DFT results

With r2SCAN ΔSCF on r2SCAN+rVV10 geometries, we obtain for a B atom (in BCl2; bonded to 2 Cl, and to F of the surface) of reacted BCl3 (split into BCl2F (with F from the slab, with no bond to the surface) and Cl (on Si)) on Si(100)-(2×1) with the dangling bond of every dimer atom saturated by one F (adsorption density 0.85 nm⁻²) (remark: not checked against measurements; other products may be lower) an initial-state contribution to the B 1s core-level shift relative to B bonded to 3 Cl in gas-phase BCl₃ of 0.48 eV.
Calculations on a B atom (in C6H19BHfN3O2; bonded to 2 O, and to O of the surface) of the adsorbed product of the step B-O-H* + Hf(NMe2)4 → B-O-Hf(NMe2)3* + HNMe2 (earlier: BCl3 binds at O-H and loses Cl as HCl, then H2O replaces the grafted group's Cl with OH, releasing HCl (twice)) on α-cristobalite SiO₂(101) slab with single (Q3) silanols at a coverage of 4.9 nm⁻² (adsorption density 0.61 nm⁻²) with r2SCAN ΔSCF on r2SCAN+rVV10 geometries (remark: not checked against measurements; the product may have lower forms) yield an initial-state contribution to the B 1s core-level shift relative to B bonded to 3 Cl in gas-phase BCl₃ of -1.63 eV.